formula; space group; case; method; remark; result
Ga₂Al₃Sb₅; R3m, no. 160; Sb_{Ga}⁰ defect (site 1 of 2), 30-atom host supercell; PBE; doubtful; "total spin magnetic moment of the cell 0.220 μ_B; max. atomic spin moment ms 0.023 μ_B"
P2-NaCoO₂; P6₃/mmc, no. 194; V_{Co}⁰ defect, 32-atom host supercell; PBEsol; -; "total spin magnetic moment of the cell 3 μ_B; max. atomic spin moment ms 0.568 μ_B"
Al₂TaNbN₄O₂; P1, no. 1; V_{Al}⁰ defect (site 1 of 2), 30-atom host supercell; PBE; -; "total spin magnetic moment of the cell 3 μ_B; max. atomic spin moment ms 0.605 μ_B"
Li2TaNbO6; R3; neutral Ta vacancy, 40-atom cell; PBE; -; "total spin magnetic moment of the cell 5 μ_B; max. atomic spin moment ms 0.833 μ_B"
MgC₄H₄O₄; C2, no. 5; Hᵢ⁰ defect, 26-atom host supercell; PBEsol; -; "total spin magnetic moment of the cell 1 μ_B; max. atomic spin moment ms 0.338 μ_B"
Bi₂V₂O₇Cl; P1, no. 1; short dopant–dopant distance; PBEsol; -; "total spin magnetic moment of the cell 2 μ_B; max. atomic spin moment ms 1.023 μ_B; pair binding energy (negative = bound) -0.276 eV"
SrB6; Pm-3m; neutral B vacancy, 56-atom cell; PBEsol; doubtful: the cell isn't fully relaxed; "total spin magnetic moment of the cell 0.113 μ_B; max. atomic spin moment ms 0.035 μ_B"
Cd5HgS3Te3; P3m1; As substituting for Te (site 2 of 3), 1 in 9; PBE; doubtful; "total spin magnetic moment of the cell 0.312 μ_B; max. atomic spin moment ms 0.050 μ_B"
Cu₂FeSnSe₄; I4̄2m, no. 121; V_{Sn}⁰ defect, 32-atom host supercell; r2SCAN; doubtful; total spin magnetic moment of the cell 0.127 μ_B
layered hexagonal AlN; -; V_{N}⁰ defect, 32-atom host supercell; LDA; doubtful; "total spin magnetic moment of the cell 0.103 μ_B; max. atomic spin moment ms 0.006 μ_B"
NaCrO₂; C2/m, no. 12; Cr_{Na}⁰ defect, 32-atom host supercell; PBEsol; doubtful: the moment doesn't fit the electron count, so bands are partly filled on this k-mesh; "total spin magnetic moment of the cell 4.894 μ_B; max. atomic spin moment ms 3.317 μ_B"
willemite-II Si₃N₄; -; Liᵢ⁰ defect, 28-atom host supercell; mBJ; doubtful; "total spin magnetic moment of the cell 0.036 μ_B; max. atomic spin moment ms 0.001 μ_B"
Zn₃Al₂S₆; R3, no. 146; As_{S} defect (site 3 of 4), 1-in-18 replacement; WC; -; "total spin magnetic moment of the cell 1 μ_B; max. atomic spin moment ms 0.276 μ_B"
CdZn₂S₂Se; P3m1, no. 156; Au_{Zn} defect (next to 3 S and 1 Se), 1-in-8 replacement; HSE06; doubtful; "total spin magnetic moment of the cell 0.021 μ_B; max. atomic spin moment ms 0.002 μ_B"
elpasolite Cs2NaYF6; Fm-3m; S substituting for F, 16.7% S; TPSS; -; "total spin magnetic moment of the cell 1 μ_B; max. atomic spin moment ms 0.668 μ_B"
rocksalt ScN; -; V_{Sc}⁰ defect, 32-atom host supercell; RPBE; -; "total spin magnetic moment of the cell 1.014 μ_B; max. atomic spin moment ms 0.085 μ_B"
LiH₂OBr; Cmcm, no. 63; Se_{Br} defect, 1-in-8 replacement; PW91; -; "total spin magnetic moment of the cell 1 μ_B; max. atomic spin moment ms 0.693 μ_B"
Mg3H2Cl4; I4/mmm; neutral Mg vacancy (4-fold site), 36-atom cell; WC; -; "total spin magnetic moment of the cell 1.941 μ_B; max. atomic spin moment ms 0.146 μ_B"
Ge₂SiN₄; I4̄2d, no. 122; V_{Ge}⁰ defect, 28-atom host supercell; r2SCAN; -; total spin magnetic moment of the cell 4 μ_B
GeSi₂O₆; C2, no. 5; Al_{Si} defect, with 12.5% aluminum; PBE; -; "total spin magnetic moment of the cell 1 μ_B; max. atomic spin moment ms 0.121 μ_B"
Sn₃Si₇; Cm, no. 8; V_{Sn}⁰ defect (site 1 of 3), 30-atom host supercell; PBEsol; doubtful; "total spin magnetic moment of the cell 0.115 μ_B; max. atomic spin moment ms 0.023 μ_B"
Pb₂MgSeTe₂; P3m1, no. 156; In_{Pb} defect (next to 6 Te), 1-in-8 replacement; PBEsol; doubtful: the moment doesn't fit the electron count, so bands are partly filled on this k-mesh; "total spin magnetic moment of the cell 0.819 μ_B; max. atomic spin moment ms 0.149 μ_B"
YSc₂In₂N₅; R3̄m, no. 166; Pb_{In} defect, 1-in-6 replacement; PBEsol; -; "total spin magnetic moment of the cell 0.951 μ_B; max. atomic spin moment ms 0.185 μ_B"
high-pressure rhombohedral KO₃Cl; -; V_{Cl}⁰ defect, 45-atom host supercell; PBEsol; -; "total spin magnetic moment of the cell 1 μ_B; max. atomic spin moment ms 0.273 μ_B"
Mo4S5Te3; P3m1; neutral Te vacancy (site 1 of 3), 36-atom cell; r2SCAN; -; "total spin magnetic moment of the cell 0.084 μ_B; max. atomic spin moment ms 0.021 μ_B"
4H-ZnS; P6₃mc, no. 186; In_{Zn} defect (site 2 of 2), with 25% indium; r2SCAN+D3(BJ); doubtful: the moment doesn't fit the electron count, so bands are partly filled on this k-mesh; "total spin magnetic moment of the cell 0.841 μ_B; max. atomic spin moment ms 0.152 μ_B"
HfTiS4; P-3m1; Sb substituting for Hf, 25% Sb; revTPSS; doubtful: the moment doesn't fit the electron count, so bands are partly filled on this k-mesh; "total spin magnetic moment of the cell 0.556 μ_B; max. atomic spin moment ms 0.091 μ_B"
MnNiTi₂O₆; R3, no. 146; Ti_{Mn}⁰ defect, 40-atom host supercell; rev-vdW-DF2; -; "total spin magnetic moment of the cell 8.998 μ_B; max. atomic spin moment ms 4.221 μ_B"
In2GaAlO6; R3; Cd substituting for Ga, 1 in 4; PBEsol; -; "total spin magnetic moment of the cell 1 μ_B; max. atomic spin moment ms 0.096 μ_B"
wurtzite SiC; -; P_{Si} defect, with 4.17% phosphorus; LDA; doubtful; "total spin magnetic moment of the cell 0.016 μ_B; max. atomic spin moment ms 0.001 μ_B"
CdZnSiO₄; I2₁2₁2₁, no. 24; Zn_{Si}⁰ defect, 28-atom host supercell; PBE; -; "total spin magnetic moment of the cell 2 μ_B; max. atomic spin moment ms 0.397 μ_B"
Li₂TaSbO₆; R3, no. 146; V_{Sb}⁰ defect, 40-atom host supercell; r2SCAN; -; "total spin magnetic moment of the cell 5 μ_B; max. atomic spin moment ms 0.865 μ_B"